{"compound": "PrTeCl", "space_group": "#129", "method": "DFT-PBEsol", "largest spin moment on one atom [μB]": 2.041}
{"compound": "SrAu2ZnSn", "space_group": "I-4m2", "system": "Co substituting for Zn, 1 in 5", "method": "DFT-HSE06", "substitution energy [eV]": 0.56}
{"compound": "Ba2ZnO3", "space_group": "#15", "system": "substitutional yttrium on the barium site (site 1 of 2), 1/8 substitution", "method": "SevenNet-l3i5 (machine-learned potential)", "substitution energy [eV]": -1.07}
{"compound": "CaNiO3", "space_group": "R-3c", "system": "(11-20) surface, 5.3 Å film", "method": "PET-OMAD-S (machine-learned potential)", "surface energy [J/m²]": 0.86}
{"compound": "Sr3Ni3Ga4", "space_group": "#160", "method": "r2SCAN+rVV10", "density of states within about 0.2 eV of the Fermi level [states/eV per atom]": 0.319}
{"compound": "Zn2Al3", "space_group": "P-3m1", "method": "DFT-PBEsol", "density of states within about 0.4 eV of the Fermi level [states/eV per atom]": 0.362}
{"compound": "Ba2Au4Zn3Ga", "space_group": "#115", "system": "neutral antisite gold on the zinc sublattice (5-fold site), 30-atom host supercell", "method": "DFT-HSE06", "density of states within about 0.4 eV of the Fermi level [states/eV per atom]": 0.377}
{"compound": "Pd5Ni4", "space_group": "#71", "system": "substitutional copper on the nickel site, 8.33% Cu-doped", "method": "DFT-PBEsol", "lattice constant a [Å]": 2.675, "lattice constant b [Å]": 8.007, "lattice constant c [Å]": 10.84, "mean distance from the doped site to its 12 nearest neighbours [Å]": 2.621, "change in volume per atom [%]": 0.276}
{"compound": "Nb3Co3GeSi2", "space_group": "P-6", "system": "Ga substituting for Si (next to 3 Co and 6 Nb), 25% Ga", "method": "DFT-PBEsol", "lattice constant a [Å]": 6.193, "lattice constant c [Å]": 3.644, "mean distance from the doped site to its 9 nearest neighbours [Å]": 2.547, "change in volume per atom [%]": 0.914}
{"compound": "L21 TiCu2Al", "method": "DFT-HSE06", "theoretical band gap [eV]": 0.00}
{"compound": "La2Sb", "space_group": "#62", "method": "DFT-r2SCAN", "lattice constant a [Å]": 7.337, "lattice constant b [Å]": 4.960, "lattice constant c [Å]": 10.69, "density [g/cm³]": 6.825, "mean distance to the nearest neighbour [Å]": 3.336, "shortest distance between two atoms [Å]": 3.334, "lab value": "La2Sb (I4/mmm): density = 6.87 g/cm³ (298 K, X-ray density)"}
{"compound": "stannite-type Cu2ZnGeSe4", "system": "substitutional antimony on the germanium site, 1/4 substitution", "method": "MACE-MPA-0 (machine-learned potential)", "substitution energy [eV]": 0.82}
{"compound": "Sr8BiSb5", "space_group": "I-4", "system": "neutral O interstitial, 28-atom cell", "method": "LAK", "density of states within about 0.4 eV of the Fermi level [states/eV per atom]": 0.534}
{"compound": "Sr3Cu4Al2", "space_group": "#12", "system": "(110) slab, film 12.0 angstroms in thickness", "method": "DFT-HSE06", "theoretical band gap [eV]": 0.00}
{"compound": "Rb2PoBr6", "space_group": "Fm-3m", "system": "(111) surface, 6.2 Å film", "method": "DFT-HSE06", "electron affinity [eV]": 3.43}
{"compound": "Ti2Mn2Rh2GaAl", "space_group": "#115", "method": "PBEsol+DMFT", "largest lasting moment of a d shell in the paramagnet [μB]": 1.357, "largest instantaneous moment of a d shell [μB]": 2.248}
{"compound": "MoN", "space_group": "P63/mmc", "system": "Gd substituting for Mo (site 1 of 2), 1 in 16", "method": "DFT-PBEsol", "density of states within about 0.4 eV of the Fermi level [states/eV per atom]": 0.403, "spin polarisation near the Fermi level [%]": -0.90, "net spin moment of the cell [μB]": 6.425, "largest spin moment on one atom [μB]": 6.616}
{"compound": "TaW5Mo", "space_group": "#42", "system": "(100) slab, film 7.9 angstroms in thickness", "method": "DFT-HSE06", "remark": "doubtful: it includes the strain energy of another functional's geometry", "surface energy [J/m²]": 4.17}
{"compound": "tetragonal rutile VO2", "system": "(101) slab, film 9.5 angstroms in thickness", "method": "WC", "remark": "doubtful: it includes the strain energy of another functional's geometry", "surface energy [J/m²]": 1.12}
{"compound": "Cu5Zn4Sn", "space_group": "#123", "method": "r2SCAN+D3(BJ)", "volume [Å³ per atom]": 13.2}
{"compound": "Sc4AuGa3", "space_group": "#123", "system": "(110) slab, film 4.7 angstroms in thickness", "method": "DFT-PBEsol", "surface energy [J/m²]": 1.35}
{"compound": "TiCo", "space_group": "Pnma", "system": "(100) surface, 13.0 Å film", "method": "DFT-PBEsol", "surface energy [J/m²]": 2.53}
{"compound": "Pt2Ag3", "space_group": "#84", "method": "DFT-r2SCAN", "lattice constant a [Å]": 6.369, "lattice constant c [Å]": 4.034, "density [g/cm³]": 14.48, "mean distance to the nearest neighbour [Å]": 2.778, "shortest distance between two atoms [Å]": 2.709}
{"compound": "CoSi", "space_group": "#62", "system": "(100) slab, film 10.6 angstroms in thickness", "method": "DFT (LDA)", "net moment [μB per atom]": 0.20}
{"compound": "La8As4PSe3", "space_group": "#166", "system": "substitutional yttrium on the lanthanum site (next to 3 As and 3 Se), 1/16 substitution", "method": "r2SCAN+D3(BJ)-ATM+SOC", "density of states within about 0.4 eV of the Fermi level [states/eV per atom]": 0.344}
{"compound": "Mn2Rh3Sb", "space_group": "#164", "system": "(10-10) slab, film 7.5 angstroms in thickness", "method": "DFT-PBEsol", "mean distance to the nearest neighbour [Å]": 2.495, "distance between the film's outermost nuclei [Å]": 6.046, "shortest distance between two atoms [Å]": 2.387}
{"compound": "Co2Si3", "space_group": "#164", "system": "(0001) slab, film 13.9 angstroms in thickness", "method": "DFT (LDA)", "net moment [μB per atom]": 0.06}
{"compound": "Ba2LaNbO6", "space_group": "#148", "system": "neutral antisite niobium on the barium sublattice, 30-atom host supercell", "method": "TASK", "net spin moment of the cell [μB]": 1.008, "largest spin moment on one atom [μB]": 0.750}
{"compound": "LiNbFeSn", "space_group": "#216", "system": "substitutional cobalt on the iron site, 1/8 substitution", "method": "DFT (LDA)", "remark": "doubtful", "net spin moment of the cell [μB]": 0.074, "largest spin moment on one atom [μB]": 0.021}
{"compound": "Li2BaCd2Ge2", "space_group": "#166", "system": "substitutional lead on the germanium site, 1/8 substitution", "method": "DFT-PBEsol", "density of states within about 0.4 eV of the Fermi level [states/eV per atom]": 0.279}
{"compound": "Au4Ag3CdIn", "space_group": "#8", "method": "DFT-r2SCAN", "energy of formation [eV per atom]": -0.14}
{"compound": "Zr4N", "space_group": "#64", "system": "(110) slab, film 11.1 angstroms in thickness", "method": "DFT (LDA)", "work function [eV]": 2.69}